Simulation summary

Compound & Case & Method & Remark & Core-level Ru 3d5/2 binding energy (from the Fermi level, calibrated to one measured line) [eV] & Core-level Ru 3d5/2 binding-energy shift (relative to the substrate's own line) [eV] \\
\hline
bare Ru(0001) & surface Ru atom (bonded to 9 Ru, and to Zn of the adsorbate; level with the adsorbate-free surface's top heavy atom; one of 3 alike) beside reacted ZnMe2 (split into CH3Zn (on Ru) and CH3 (on Ru)), coverage 0.99 per nm² & PBEsol ΔSCF on r2SCAN+rVV10 geometries & its lab check passed, but had no case like this; other products may be lower & 279.65 & -0.35 \\